DFT results

Cu(111)/tetragonal zirconia-structured ZrO2(001) interface
functional: r²SCAN+rVV10
spacing: 1.94 Å

TiN(001)/polar orthorhombic hafnia-structured HfO2(110) interface
functional: r²SCAN+rVV10
spacing: 1.98 Å

V(110)/Sr2TiO4(001) interface
functional: r²SCAN+rVV10
spacing: 2.25 Å

Nb(110)/LaScO3(001) interface
functional: r²SCAN+rVV10
spacing: 1.85 Å

V(110)/polar orthorhombic hafnia-structured HfO2(110) interface
functional: r²SCAN+rVV10
spacing: 1.24 Å

W(110) on ZrO2(100) (polar orthorhombic hafnia structure)
functional: r²SCAN+rVV10
spacing: 1.45 Å

Ru(0001)/LaInO3(100) interface
functional: r²SCAN+rVV10
spacing: 1.48 Å

In(101)/YAlO3(100) interface
functional: r²SCAN+rVV10
spacing: 2.39 Å

Ag(001)/Hf-terminated SrHfO3(010) interface
functional: r²SCAN+rVV10
spacing: 2.34 Å

Pb(111)/YOF(0001) interface
functional: r²SCAN+rVV10
spacing: 3.11 Å

Zn(0001) on TiO2(101) (anatase structure)
functional: r²SCAN+rVV10
spacing: 2.42 Å

Ir(111)/Zr-terminated SrZrO3(010) interface
functional: r²SCAN+rVV10
spacing: 2.15 Å